[r2SCAN+rVV10] Mo(110) with half a monolayer of O adsorbed at three-fold hollows in a (2×1) pattern, C atom (in C4H9S; bonded to 2 H and 2 C; one of 2 alike) of reacted BuSH (split into C4H9S (on Mo) and H (on Mo)), adsorption density 0.89 nm⁻² (remark: other products may be lower): bond length C-H = 1.10 Å, shortest bond length C-C = 1.52 Å, longest bond length C-C = 1.53 Å, height above the adsorbate-free surface's top heavy atom = 2.9 Å
[binary-encounter-Bethe (BEB) theory on Hartree-Fock orbitals with an ωB97M-V threshold] gaseous BrCN, name: cyanogen bromide (remark: not checked against measurements): total electron-impact ionization cross section at 100 eV = 6.29 Å², total electron-impact ionization cross section at 200 eV = 5.01 Å², total electron-impact ionization cross section at 500 eV = 2.94 Å², total electron-impact ionization cross section at 1000 eV = 1.78 Å²
[r2SCAN+rVV10] SiO2(0001) (α-quartz) with a surface hydroxyl density of 9.7 nm⁻² in the form of geminal silanols, etch step (*O)2Si(OH)2 + HBr(g) → (*O)2SiBr(OH) + H2O(g) (HBr replacing OH), 1.44 nm² supercell: length of the new Si-Br bond in the product = 2.22 Å
[RPBE on rescaled r2SCAN geometries] CoSi [P2_13], one O atom captured by the Co monovacancy, O coordinated by 2 Si and 1 Co, vacancy formation energy included, O referenced to O2 gas and removed Co to elemental Co (remark: not checked against measurements): solution energy (without zero-point energy) = 1.24 eV, solution energy (with zero-point energy from r2SCAN) = 1.29 eV
[r2SCAN ΔSCF on r2SCAN+rVV10 geometries] 0.25 ML O(hcp)/Ru(0001)-(2×2), surface Ru atom (bonded to O and 9 Ru, and to 2 C of the adsorbate; 0.9 Å below the adsorbate-free surface's top heavy atom) beside intact adsorbed RuCpEt(CO)2, adsorption density 0.99 nm⁻² (remark: its lab check passed, but had no case like this; at best metastable, as a reacted form is lower): core-level Ru 3d5/2 binding energy (from the Fermi level, calibrated to one measured line) = 280.12 eV, core-level Ru 3d5/2 binding-energy shift (relative to the substrate's own line) = 0.12 eV, initial-state part of the Ru 3d5/2 shift (relative to the substrate's own line) = 0.19 eV, final-state (screening) part of the Ru 3d5/2 shift (relative to the substrate's own line) = -0.07 eV
[HSE06 on r2SCAN geometries] AlN [P6_3mc], Al-site Si at an a+c mixed threading dislocation (TMD), Burgers vector b = 1/3⟨11-23⟩, ξ ∥ [0001], glide plane (1-100), most stable core structure found, defect spacing of 10.0 Å along the dislocation line (remark: the same calculation in r2SCAN missed its lab check in Si; may not be converged with the cell's size): binding energy to the dislocation (positive if they attract, charge +1) = 0.62 eV
[DFT (r2SCAN)] In-doped rocksalt AlN with 4.17% of the cation sites substituted, zero external stress, random alloy modelled by one Al46In2N48 SQS (remark: not checked against measurements): lattice constant a = 4.072 Å
[rev-vdW-DF2] B in place of one Si atom 5.0 Å below the Si/Ti-terminated TiSi(210) surface, axes b < c < a: height of B above the clean surface's top atoms = -4.97 Å, displacement of B from the lattice site = 0.12 Å, distance from B to the nearest Si = 2.18 Å, distance from B to the nearest Ti = 2.48 Å, Bader charge of B = -1.43 e, largest displacement of a host atom = 0.17 Å
[DFT (r2SCAN)] a-InGaZnO4 (low density, 5.24 g/cc), O atom (bonded to 2 In and 1 Zn; 2.34 Å from the defect) at an O vacancy holding one H (charge -1; as H on metal; the missing O was bonded to 2 In and 1 Zn; nearest metals In at 1.6 Å, In at 1.8 Å, Zn at 2.2 Å, Zn at 2.6 Å and In at 3.4 Å) (remark: not checked against measurements; a learned potential made the glass; metals trap two of the electrons, and in HSE06 such forms are almost never as stable as charge +1; without the cell's charged background, about 0.2 eV higher per unit of positive charge; with the core hole its sign may differ): initial-state O 1s binding-energy shift (relative to its element's mean in the defect-free film) = -0.89 eV, initial-state O 1s binding-energy shift (relative to the same atom without the defect) = -0.42 eV
[r2SCAN+SOC] PbCdLi2 [F-43m], cell and coordinates from the r²SCAN meta-GGA (remark: the lattice has imaginary phonons at 295 K in one or more functionals): product ρλ of resistivity and mean free path (constant mean free path) = 62.2 ×10⁻¹⁶ Ω m²
[r2SCAN+rVV10] hydroxylated m-HfO2(-111) slab with 2.3 singly coordinated and 2.3 bridge-bonded OH groups per nm² of surface, Si atom (bonded to O and 3 C) of intact adsorbed SiMe3(OMe), adsorption density 0.76 nm⁻² (remark: at best metastable, as a reacted form is lower): bond length Si-O = 1.72 Å, shortest bond length Si-C = 1.85 Å, longest bond length Si-C = 1.87 Å, height above the adsorbate-free surface's top heavy atom = 1.8 Å
[transition-state theory on rev-vdW-DF2//r2SCAN+rVV10] Cu(111) (clean surface), bis(cyclopentadienyl)ruthenium adsorbed, in-plane cell area 0.88 nm², pressure of the gas 10 Pa (remark: this method missed its lab check on desorption): log10 of the equilibrium fractional coverage by the intact molecule, ignoring reactions (250 °C) = -7.2
[PBE0-D3(BJ)//ωB97X-D3(BJ)] reactant complex of the gas-phase reaction Si(CH3)3(NHSi(CH3)3) + C6H5OH → Si(CH3)3(OC6H5) + Si(CH3)3(NH2), singlet; second reactant: a molecular model of a phenolic hydroxyl; surface modeled: an oxidised carbon mask, or a resist (remark: not checked against measurements): enthalpy at 298 K relative to the separated reactants = -35.1 kJ/mol
[optB88-vdW on rev-vdW-DF2 geometries] Si(111) with every atop Si site capped by one H atom, ordered monolayer of the alkene C20H40 (Si-H* + R-CH=CH2 → Si-CH2CH2R*, R = octadecyl), coverage 3.91 molecules nm⁻², 2 per surface cell (remark: not checked against measurements): reaction energy per molecule (from the uncoated surface and the gas, negative if favourable) = -3.51 eV
[DFT (r2SCAN)] amorphous phase of In-Ga-Zn-O with 1:1:4 cation stoichiometry, In atom (bonded to 4 O; to 5 O without the defect; 1.59 Å from the defect) at an O vacancy holding one H (charge -1; as H on metal; the missing O was bonded to 1 In, 1 Ga and 2 Zn; nearest metals Zn at 1.6 Å, In at 1.6 Å, Zn at 2.1 Å, Zn at 2.4 Å and Ga at 2.9 Å) (remark: not checked against measurements; a learned potential made the glass; it may ionize in a larger cell; metals trap two of the electrons, and in HSE06 such forms are almost never as stable as charge +1; without the cell's charged background, about 0.2 eV higher per unit of positive charge; with the core hole its sign may differ): initial-state In 1s binding-energy shift (relative to its element's mean in the defect-free film) = 0.14 eV, initial-state In 1s binding-energy shift (relative to the same atom without the defect) = 0.42 eV
[hybrid DFT (HSE06)] Rh7Lu4Ge6 [Im-3m], cell and coordinates from the r²SCAN meta-GGA: ballistic conductance per area (across the (001) plane) = 0.293 ×10¹⁵ S/m², ballistic conductance per area (across the (110) plane) = 0.306 ×10¹⁵ S/m², ballistic conductance per area (across the (111) plane) = 0.310 ×10¹⁵ S/m²